Calculations on Cd3ZnSe4 (P-43m) with r²SCAN yield a square root of the 1D mean-square displacement of Zn at 0 K of 5.1 pm, a square root of the 1D mean-square displacement of Zn at 300 K of 12.8 pm, a square root of the 1D mean-square displacement of Se at 0 K of 4.5 pm, a square root of the 1D mean-square displacement of Se at 300 K of 11.7 pm, a square root of the 1D mean-square displacement of Cd at 0 K of 4.7 pm and a square root of the 1D mean-square displacement of Cd at 300 K of 13.8 pm.

Calculations on Li2TaNbO6 (R3) with r²SCAN yield a square root of the 1D mean-square displacement of Ta at 0 K of 2.7 pm and a square root of the 1D mean-square displacement of Ta at 300 K of 5.6 pm.

Calculations on BaCuSi2P3 (P21/m) with r²SCAN yield a square root of the 1D mean-square displacement of Si at 0 K of 5.0 pm, a square root of the 1D mean-square displacement of Si at 300 K of 9.2 pm, a square root of the 1D mean-square displacement of P at 0 K of 5.2 pm, a square root of the 1D mean-square displacement of P at 300 K of 9.8 pm, a square root of the 1D mean-square displacement of Cu at 0 K of 5.4 pm and a square root of the 1D mean-square displacement of Cu at 300 K of 13.4 pm.

With r²SCAN, we obtain for AgCd2InS4 (I-42m) a square root of the 1D mean-square displacement of In at 0 K of 4.3 pm and a square root of the 1D mean-square displacement of In at 300 K of 11.9 pm.

With r²SCAN, we obtain for Cs3MgH5 (I4/mcm) a square root of the 1D mean-square displacement of H at 0 K of 18.3 pm, a square root of the 1D mean-square displacement of H at 300 K of 24.4 pm, a square root of the 1D mean-square displacement of Mg at 0 K of 7.1 pm, a square root of the 1D mean-square displacement of Mg at 300 K of 15.3 pm, a square root of the 1D mean-square displacement of Cs at 0 K of 5.4 pm and a square root of the 1D mean-square displacement of Cs at 300 K of 17.9 pm.

With r²SCAN, we obtain for Ag2O3 (Fdd2) a square root of the 1D mean-square displacement of O at 0 K of 5.6 pm, a square root of the 1D mean-square displacement of O at 300 K of 9.0 pm, a square root of the 1D mean-square displacement of Ag at 0 K of 3.4 pm and a square root of the 1D mean-square displacement of Ag at 300 K of 7.5 pm.

With r²SCAN, we obtain for stannite-type Ag2ZnSnS4 a square root of the 1D mean-square displacement of Sn at 0 K of 4.0 pm and a square root of the 1D mean-square displacement of Sn at 300 K of 10.5 pm.

With r²SCAN, we obtain for wurtzite-stannite Cu2HgGeS4 a square root of the 1D mean-square displacement of Hg at 0 K of 4.3 pm and a square root of the 1D mean-square displacement of Hg at 300 K of 14.1 pm.

With r²SCAN, we obtain for CaAl2As2O7 (R32) a square root of the 1D mean-square displacement of As at 0 K of 4.0 pm and a square root of the 1D mean-square displacement of As at 300 K of 9.1 pm.

Calculations on Ag2CdSiS4 (I-42m) with r²SCAN yield a square root of the 1D mean-square displacement of Si at 0 K of 4.9 pm, a square root of the 1D mean-square displacement of Si at 300 K of 9.9 pm, a square root of the 1D mean-square displacement of S at 0 K of 5.4 pm, a square root of the 1D mean-square displacement of S at 300 K of 12.5 pm, a square root of the 1D mean-square displacement of Ag at 0 K of 5.8 pm and a square root of the 1D mean-square displacement of Ag at 300 K of 19.4 pm.

Calculations on In3AlO6 (R-3) with r²SCAN yield a square root of the 1D mean-square displacement of O at 0 K of 5.2 pm, a square root of the 1D mean-square displacement of O at 300 K of 7.0 pm, a square root of the 1D mean-square displacement of Al at 0 K of 4.3 pm, a square root of the 1D mean-square displacement of Al at 300 K of 6.2 pm, a square root of the 1D mean-square displacement of In at 0 K of 3.2 pm and a square root of the 1D mean-square displacement of In at 300 K of 6.0 pm.

Calculations on clinopyroxene MgGeO3 (C2/c) with r²SCAN yield a square root of the 1D mean-square displacement of O at 0 K of 5.3 pm, a square root of the 1D mean-square displacement of O at 300 K of 7.5 pm, a square root of the 1D mean-square displacement of Mg at 0 K of 5.0 pm, a square root of the 1D mean-square displacement of Mg at 300 K of 7.3 pm, a square root of the 1D mean-square displacement of Ge at 0 K of 3.4 pm and a square root of the 1D mean-square displacement of Ge at 300 K of 6.1 pm.

Calculations on LiAlMo2O8 (P-1) with r²SCAN yield a square root of the 1D mean-square displacement of Mo at 0 K of 3.5 pm and a square root of the 1D mean-square displacement of Mo at 300 K of 8.4 pm.

Calculations on Cu6Zn3As4S12 (R3) with r²SCAN yield a square root of the 1D mean-square displacement of As at 0 K of 4.4 pm and a square root of the 1D mean-square displacement of As at 300 K of 9.9 pm.

With r²SCAN, we obtain for K2Ca(CO3)2 (R-3m) a square root of the 1D mean-square displacement of C at 0 K of 5.4 pm, a square root of the 1D mean-square displacement of C at 300 K of 9.6 pm, a square root of the 1D mean-square displacement of O at 0 K of 6.9 pm, a square root of the 1D mean-square displacement of O at 300 K of 12.7 pm, a square root of the 1D mean-square displacement of K at 0 K of 6.1 pm and a square root of the 1D mean-square displacement of K at 300 K of 12.8 pm.

Calculations on Li7VN4 (P42/nmc) with r²SCAN yield a square root of the 1D mean-square displacement of Li at 0 K of 8.0 pm, a square root of the 1D mean-square displacement of Li at 300 K of 10.5 pm, a square root of the 1D mean-square displacement of N at 0 K of 5.4 pm, a square root of the 1D mean-square displacement of N at 300 K of 7.2 pm, a square root of the 1D mean-square displacement of V at 0 K of 3.5 pm and a square root of the 1D mean-square displacement of V at 300 K of 5.6 pm.